At the GW (G0W0@HSE06) level, Cs3Rb3Au2Br4 in C2/m shows a calculated band gap of 5.64 eV.
At the r²SCAN level, Ca3BSbO3 in P63/mmc shows a density of 3.427 g/cm³, a mean distance to the nearest neighbour of 1.998 Å, a lattice constant a of 5.132 Å, a lattice constant c of 12.78 Å and a mean distance from the Ca site to its first shell of neighbours of 2.464 Å.